* amorphous InGaZnO_x (In/Ga/Zn molar ratio 2/3/1), O atom (bonded to 1 In and 3 Ga; 3.67 Å from the defect) at interstitial H (charge -1; as a hydroxyl; nearest metals Ga at 2.3 Å, In at 2.7 Å, In at 2.8 Å, In at 3.1 Å and Ga at 3.2 Å): DFT (r2SCAN) (remark: not checked against measurements; a learned potential made the glass; it may ionize in a larger cell; metals trap two of the electrons, and in HSE06 such forms are almost never as stable as charge +1; without the cell's charged background, about 0.2 eV higher per unit of positive charge; with the core hole its sign may differ) initial-state ΔBE(O 1s) vs. the O mean in the defect-free film 0.62 eV, initial-state O 1s core-level shift (CLS) from the same atom's binding energy in the pristine structure 0.11 eV
* amorphous In-Ga mixed oxide with a molar In-to-Ga ratio of 1:5, O atom (bonded to 3 Ga; 3.52 Å from the defect) at interstitial H (charge -1; as a hydroxyl; nearest metals Ga at 2.2 Å, Ga at 2.3 Å, In at 2.7 Å, Ga at 3.3 Å and Ga at 3.6 Å): DFT (r2SCAN) (remark: not checked against measurements; a learned potential made the glass; the structure isn't a minimum in HSE06; it may ionize in a larger cell; metals trap two of the electrons, and in HSE06 such forms are almost never as stable as charge +1; without the cell's charged background, about 0.2 eV higher per unit of positive charge; with the core hole its sign may differ) initial-state ΔBE(O 1s) vs. the O mean in the defect-free film -0.26 eV, initial-state O 1s core-level shift (CLS) from the same atom's binding energy in the pristine structure -0.03 eV
* amorphous InGaZnO_x (In/Ga/Zn molar ratio 1/2/1), O atom (neighbours Ga at 1.79 Å (which has 4 O), Ga at 1.92 Å (4 O), In at 2.10 Å (6 O); 3.71 Å from the defect) at an O vacancy holding one H (charge -1; as H on metal; the missing O was bonded to 1 In and 2 Ga; nearest metals Ga at 1.9 Å, Ga at 1.9 Å, Zn at 3.0 Å, Ga at 3.1 Å and Ga at 3.2 Å): DFT (r2SCAN) (remark: not checked against measurements; a learned potential made the glass; it may ionize in a larger cell; metals trap two of the electrons, and in HSE06 such forms are almost never as stable as charge +1; includes a lasting rearrangement of the glass; without the cell's charged background, about 0.2 eV higher per unit of positive charge; with the core hole its sign may differ) initial-state ΔBE(O 1s) vs. the O mean in the defect-free film -0.63 eV, initial-state O 1s core-level shift (CLS) from the same atom's binding energy in the pristine structure -0.47 eV
* amorphous InGaZnO_x (In/Ga/Zn molar ratio 1/4/1), O atom (bonded to 1 In and 2 Ga; to 3 Ga without the defect; 2.56 Å from the defect) at interstitial H (charge -1; as H on metal; nearest metals Ga at 1.7 Å, Zn at 1.9 Å, Ga at 2.5 Å, Ga at 2.6 Å and Ga at 3.2 Å): DFT (r2SCAN) (remark: not checked against measurements; a learned potential made the glass; usually not the lowest form at this charge; without the cell's charged background, about 0.2 eV higher per unit of positive charge; with the core hole its sign may differ) initial-state ΔBE(O 1s) vs. the O mean in the defect-free film -0.73 eV, initial-state O 1s core-level shift (CLS) from the same atom's binding energy in the pristine structure -0.23 eV
* amorphous InGaZnO_x (In/Ga/Zn molar ratio 2/1/1), O atom (bonded to 3 In and 1 Ga; 2.63 Å from the defect) at an O vacancy holding one H (charge +1; as H on metal; the missing O was bonded to 3 In and 1 Zn; nearest metals In at 2.0 Å, Zn at 2.0 Å, In at 2.3 Å, In at 2.4 Å and Ga at 3.2 Å): DFT (r2SCAN) (remark: not checked against measurements; a learned potential made the glass; without the cell's charged background, about 0.2 eV higher per unit of positive charge; with the core hole its sign may differ) initial-state ΔBE(O 1s) vs. the O mean in the defect-free film 0.02 eV, initial-state O 1s core-level shift (CLS) from the same atom's binding energy in the pristine structure 0.65 eV
* amorphous Ga-Zn mixed oxide with a molar Ga-to-Zn ratio of 1:1, O atom (bonded to 2 Ga and 1 Zn; 3.00 Å from the defect) at interstitial H (charge +1; as a hydroxyl; nearest metals Ga at 2.4 Å, Ga at 2.4 Å, Zn at 2.5 Å, Zn at 2.6 Å and Zn at 2.9 Å): DFT (r2SCAN) (remark: not checked against measurements; a learned potential made the glass; without the cell's charged background, about 0.2 eV higher per unit of positive charge; with the core hole its sign may differ) initial-state ΔBE(O 1s) vs. the O mean in the defect-free film -0.11 eV, initial-state O 1s core-level shift (CLS) from the same atom's binding energy in the pristine structure 0.36 eV
* amorphous In-Ga-Zn oxide (In:Ga:Zn = 1:3:2), O atom (bonded to 2 Ga and 1 Zn; 3.56 Å from the defect) at an O vacancy holding one H (charge -1; as H on metal; the missing O was bonded to 2 Ga and 2 Zn; nearest metals Ga at 1.8 Å, Zn at 2.2 Å, Ga at 2.4 Å, Zn at 3.3 Å and Ga at 3.6 Å): DFT (r2SCAN) (remark: not checked against measurements; a learned potential made the glass; metals trap two of the electrons, and in HSE06 such forms are almost never as stable as charge +1; without the cell's charged background, about 0.2 eV higher per unit of positive charge; with the core hole its sign may differ) initial-state ΔBE(O 1s) vs. the O mean in the defect-free film 0.45 eV, initial-state O 1s core-level shift (CLS) from the same atom's binding energy in the pristine structure 0.21 eV
* amorphous In-Ga oxide (In:Ga = 2:1), O atom (bonded to 3 In; 3.30 Å from the defect) at an O vacancy holding one H (charge -1; as H on metal; the missing O was bonded to 4 In; nearest metals In at 2.0 Å, In at 2.2 Å, In at 2.4 Å, In at 2.6 Å and Ga at 3.4 Å): DFT (r2SCAN) (remark: not checked against measurements; a learned potential made the glass; it may ionize in a larger cell; metals trap two of the electrons, and in HSE06 such forms are almost never as stable as charge +1; includes a lasting rearrangement of the glass; without the cell's charged background, about 0.2 eV higher per unit of positive charge; with the core hole its sign may differ) initial-state ΔBE(O 1s) vs. the O mean in the defect-free film -0.10 eV, initial-state O 1s core-level shift (CLS) from the same atom's binding energy in the pristine structure 0.00 eV
* amorphous InGaZnO_x (In/Ga/Zn molar ratio 3/1/1), O atom (bonded to 2 In and 1 Ga; 3.18 Å from the defect) at an O vacancy holding one H (charge -1; as H on metal; the missing O was bonded to 2 In and 2 Zn; nearest metals Zn at 1.8 Å, Zn at 1.9 Å, In at 2.1 Å, In at 2.6 Å and Zn at 3.7 Å): DFT (r2SCAN) (remark: not checked against measurements; a learned potential made the glass; it may ionize in a larger cell; metals trap two of the electrons, and in HSE06 such forms are almost never as stable as charge +1; without the cell's charged background, about 0.2 eV higher per unit of positive charge; with the core hole its sign may differ) initial-state ΔBE(O 1s) vs. the O mean in the defect-free film 0.20 eV, initial-state O 1s core-level shift (CLS) from the same atom's binding energy in the pristine structure -0.01 eV
* amorphous InGaZnO_x (In/Ga/Zn molar ratio 3/2/1), O atom (bonded to 1 In, 1 Ga and 1 Zn; 3.71 Å from the defect) at interstitial H (charge -1; as H on metal; nearest metals In at 1.8 Å, Ga at 1.9 Å, Ga at 2.3 Å, In at 2.6 Å and Ga at 3.7 Å): DFT (r2SCAN) (remark: not checked against measurements; a learned potential made the glass; usually not the lowest form at this charge; includes a lasting rearrangement of the glass; without the cell's charged background, about 0.2 eV higher per unit of positive charge; with the core hole its sign may differ) initial-state ΔBE(O 1s) vs. the O mean in the defect-free film -0.22 eV, initial-state O 1s core-level shift (CLS) from the same atom's binding energy in the pristine structure -0.18 eV
* amorphous Ga-Zn mixed oxide with a molar Ga-to-Zn ratio of 1:2, O atom (bonded to 1 Ga and 3 Zn; to 3 Zn without the defect; 1.97 Å from the defect) at interstitial H (charge -1; as a hydroxyl; nearest metals Zn at 2.4 Å, Zn at 2.5 Å, Zn at 2.6 Å, Zn at 2.6 Å and Ga at 3.2 Å): DFT (r2SCAN) (remark: not checked against measurements; a learned potential made the glass; metals trap two of the electrons, and in HSE06 such forms are almost never as stable as charge +1; includes a lasting rearrangement of the glass; without the cell's charged background, about 0.2 eV higher per unit of positive charge; with the core hole its sign may differ) initial-state ΔBE(O 1s) vs. the O mean in the defect-free film -0.24 eV, initial-state O 1s core-level shift (CLS) from the same atom's binding energy in the pristine structure 0.54 eV
* amorphous Ga-Zn mixed oxide with a molar Ga-to-Zn ratio of 5:1, O atom (bonded to 2 Ga and 1 Zn; 2.42 Å from the defect) at an O vacancy with one H 2.4 Å away (charge -1; as H on metal; the missing O was bonded to 2 Ga and 1 Zn; the metals nearest to the vacant site are Ga at 1.5 Å, Zn at 1.7 Å, Ga at 2.1 Å, Ga at 2.6 Å and Ga at 2.9 Å): DFT (r2SCAN) (remark: not checked against measurements; a learned potential made the glass; metals trap two of the electrons; without the cell's charged background, about 0.2 eV higher per unit of positive charge; with the core hole its sign may differ) initial-state ΔBE(O 1s) vs. the O mean in the defect-free film -0.10 eV, initial-state O 1s core-level shift (CLS) from the same atom's binding energy in the pristine structure 0.14 eV
* amorphous Ga2O3, O atom (bonded to 3 Ga; 1.62 Å from the defect) at interstitial H (charge +1; as a hydroxyl; nearest metals Ga at 2.4 Å, Ga at 2.4 Å, Ga at 2.6 Å, Ga at 2.7 Å and Ga at 3.4 Å): DFT (r2SCAN) (remark: not checked against measurements; a learned potential made the glass; without the cell's charged background, about 0.2 eV higher per unit of positive charge; with the core hole its sign may differ) initial-state ΔBE(O 1s) vs. the O mean in the defect-free film -0.39 eV, initial-state O 1s core-level shift (CLS) from the same atom's binding energy in the pristine structure 0.20 eV
* amorphous In-Ga mixed oxide with a molar In-to-Ga ratio of 1:2, O atom (bonded to 1 In and 2 Ga; 3.60 Å from the defect) at an O vacancy (charge +2; the missing O was bonded to 2 In and 1 Ga; nearest metals In at 1.6 Å, Ga at 2.6 Å, In at 2.6 Å, Ga at 3.1 Å and Ga at 3.6 Å): DFT (r2SCAN) (remark: not checked against measurements; a learned potential made the glass; includes a lasting rearrangement of the glass; without the cell's charged background, about 0.2 eV higher per unit of positive charge; with the core hole its sign may differ) initial-state ΔBE(O 1s) vs. the O mean in the defect-free film -0.75 eV, initial-state O 1s core-level shift (CLS) from the same atom's binding energy in the pristine structure -0.08 eV
* amorphous In-Zn mixed oxide with a molar In-to-Zn ratio of 1:3, O atom (bonded to 1 In and 2 Zn; 2.76 Å from the defect) at interstitial H (charge +1; as a hydroxyl; nearest metals Zn at 2.3 Å, Zn at 2.5 Å, In at 2.8 Å, In at 2.8 Å and In at 3.0 Å): DFT (r2SCAN) (remark: not checked against measurements; a learned potential made the glass; includes a lasting rearrangement of the glass; without the cell's charged background, about 0.2 eV higher per unit of positive charge; with the core hole its sign may differ) initial-state ΔBE(O 1s) vs. the O mean in the defect-free film -0.20 eV, initial-state O 1s core-level shift (CLS) from the same atom's binding energy in the pristine structure -0.03 eV
* amorphous In-Ga oxide (In:Ga = 1:1), O atom (neighbours In at 2.04 Å (which has 6 O), In at 2.08 Å (7 O), In at 2.10 Å (3 O); 2.97 Å from the defect) at an O vacancy with one H 2.5 Å away (charge -1; as H on metal; the missing O was bonded to 3 In; the metals nearest to the vacant site are In at 1.6 Å, In at 1.9 Å, In at 2.2 Å, Ga at 3.2 Å and In at 3.5 Å): DFT (r2SCAN) (remark: not checked against measurements; a learned potential made the glass; metals trap two of the electrons, and in HSE06 such forms are almost never as stable as charge +1; without the cell's charged background, about 0.2 eV higher per unit of positive charge; with the core hole its sign may differ) initial-state ΔBE(O 1s) vs. the O mean in the defect-free film -0.42 eV, initial-state O 1s core-level shift (CLS) from the same atom's binding energy in the pristine structure -0.48 eV